Computed values

Crystal; Symmetry; System; Functional; Remark; Result
Sr2Ga3Al4Si; P-4m2; -; r²SCAN; -; "ρph(300 K) in the ab plane 17.43 uOhm cm; phonon-induced electrical resistivity in the c direction at room temperature 163.6 uOhm cm; electron-phonon coupling strength λ 0.451; electron mean free path λ (300 K) 8.335 nm"
SrPdZn2; R3m; -; r²SCAN; -; "ρph(300 K) in the ab plane 13.68 uOhm cm; phonon-induced electrical resistivity in the c direction at room temperature 53.60 uOhm cm; electron-phonon coupling strength λ 0.511; electron mean free path λ (300 K) 7.280 nm"
Ta5Rh; P4/mmm; -; r²SCAN; -; "ρph(300 K) in the ab plane 16.83 uOhm cm; phonon-induced electrical resistivity in the c direction at room temperature 40.80 uOhm cm; electron-phonon coupling strength λ 0.628; electron mean free path λ (300 K) 5.027 nm"
MgTi2Zr; P4mm; -; r²SCAN; -; "ρph(300 K) in the ab plane 59.90 uOhm cm; phonon-induced electrical resistivity in the c direction at room temperature 75.90 uOhm cm; electron-phonon coupling strength λ 0.501; electron mean free path λ (300 K) 4.763 nm"
LaNi2Ga; R-3m; -; r²SCAN; -; "ρph(300 K) in the ab plane 19.81 uOhm cm; phonon-induced electrical resistivity in the c direction at room temperature 47.61 uOhm cm; electron-phonon coupling strength λ 0.529; electron mean free path λ (300 K) 4.754 nm"
Ni2In2SnSb; P-4m2; on the lattice of Au2In2SnSb; r²SCAN; -; "ρph(300 K) in the ab plane 49.64 uOhm cm; phonon-induced electrical resistivity in the c direction at room temperature 74.39 uOhm cm; electron-phonon coupling strength λ 0.845; electron mean free path λ (300 K) 3.413 nm"
Ca3ZnAl3In2; P-62m; -; r²SCAN; -; "ρph(300 K) in the ab plane 37.44 uOhm cm; phonon-induced electrical resistivity in the c direction at room temperature 19.82 uOhm cm; electron-phonon coupling strength λ 0.349; electron mean free path λ (300 K) 8.378 nm"
Ag2LaSi2; P4/mmm; -; GGA-PBEsol; -; "ρph(300 K) in the ab plane 15.96 uOhm cm; phonon-induced electrical resistivity in the c direction at room temperature 9.657 uOhm cm; electron-phonon coupling strength λ 0.331; electron mean free path λ (300 K) 10.00 nm"
Zr2CO; R-3m; -0.5% uniaxial strain along [0001]; r²SCAN; -; "ρph(300 K) in the ab plane 12.99 uOhm cm; phonon-induced electrical resistivity in the c direction at room temperature 42.36 uOhm cm; electron-phonon coupling strength λ 0.478; electron mean free path λ (300 K) 7.522 nm"
SrPdAlSi2; I-4m2; -; r²SCAN; -; "ρph(300 K) in the ab plane 18.73 uOhm cm; phonon-induced electrical resistivity in the c direction at room temperature 28.95 uOhm cm; electron-phonon coupling strength λ 0.423; electron mean free path λ (300 K) 10.21 nm"
RhAg; P-3m1; on the lattice of RhPd; r²SCAN; -; "ρph(300 K) in the ab plane 8.169 uOhm cm; phonon-induced electrical resistivity in the c direction at room temperature 9.863 uOhm cm; electron-phonon coupling strength λ 0.234; electron mean free path λ (300 K) 10.45 nm"
Hf2CS MAX phase; P6_3/mmc; -; r²SCAN; -; "ρph(300 K) in the ab plane 11.77 uOhm cm; phonon-induced electrical resistivity in the c direction at room temperature 23.73 uOhm cm; electron-phonon coupling strength λ 0.154; electron mean free path λ (300 K) 22.01 nm"
Hf2AlO; P6_3/mmc; on the lattice of Ti2AlO; GGA-PBEsol; -; "ρph(300 K) in the ab plane 35.64 uOhm cm; phonon-induced electrical resistivity in the c direction at room temperature 53.73 uOhm cm; electron-phonon coupling strength λ 0.450; electron mean free path λ (300 K) 4.401 nm"
CaScTeSe; R3m; on the lattice of CaYTeSe; GGA-PBEsol; -; "ρph(300 K) in the ab plane 46.05 uOhm cm; phonon-induced electrical resistivity in the c direction at room temperature 76.18 uOhm cm; electron-phonon coupling strength λ 0.426; electron mean free path λ (300 K) 4.004 nm"
Sc4ZrRh; P4/mmm; -; r²SCAN; -; "ρph(300 K) in the ab plane 62.98 uOhm cm; phonon-induced electrical resistivity in the c direction at room temperature 154.9 uOhm cm; electron-phonon coupling strength λ 0.604; electron mean free path λ (300 K) 2.339 nm"
YGa3Al2; P-3m1; -; r²SCAN; -; "ρph(300 K) in the ab plane 11.85 uOhm cm; phonon-induced electrical resistivity in the c direction at room temperature 24.24 uOhm cm; electron-phonon coupling strength λ 0.299; electron mean free path λ (300 K) 16.55 nm"
TaRu2Ag; I-4m2; -; GGA-PBEsol; doubtful; "ρph(300 K) in the ab plane 92.75 uOhm cm; phonon-induced electrical resistivity in the c direction at room temperature 126.9 uOhm cm; electron-phonon coupling strength λ 1.385; electron mean free path λ (300 K) 1.336 nm"
YMgB4; P6/mmm; 1 + 1 superlattice; r²SCAN; -; "ρph(300 K) in the ab plane 27.06 uOhm cm; phonon-induced electrical resistivity in the c direction at room temperature 50.33 uOhm cm; electron-phonon coupling strength λ 0.572; electron mean free path λ (300 K) 6.136 nm"
BaAgGe; P-6m2; -; r²SCAN; doubtful: two programs disagree under PBEsol; "ρph(300 K) in the ab plane 38.86 uOhm cm; phonon-induced electrical resistivity in the c direction at room temperature 292.9 uOhm cm; electron-phonon coupling strength λ 0.699"
NiZnAl4; I41/amd; -; r²SCAN; -; "ρph(300 K) in the ab plane 6.855 uOhm cm; phonon-induced electrical resistivity in the c direction at room temperature 6.007 uOhm cm; electron-phonon coupling strength λ 0.317; electron mean free path λ (300 K) 17.17 nm"
Ti2MoZn3; P4/mmm; -; GGA-PBEsol; doubtful; ρph(300 K) in the ab plane 21.83 uOhm cm
CaAg3Si; I4mm; -; GGA-PBEsol; -; "ρph(300 K) in the ab plane 19.13 uOhm cm; phonon-induced electrical resistivity in the c direction at room temperature 14.51 uOhm cm; electron-phonon coupling strength λ 0.437; electron mean free path λ (300 K) 7.499 nm"
W5NbAl2; P-4m2; -; r²SCAN; -; "ρph(300 K) in the ab plane 25.50 uOhm cm; phonon-induced electrical resistivity in the c direction at room temperature 24.84 uOhm cm; electron-phonon coupling strength λ 0.281; electron mean free path λ (300 K) 8.160 nm"
La2Pt; I4/mcm; -; r²SCAN; -; "ρph(300 K) in the ab plane 105.5 uOhm cm; phonon-induced electrical resistivity in the c direction at room temperature 48.98 uOhm cm; electron-phonon coupling strength λ 0.947; electron mean free path λ (300 K) 2.389 nm"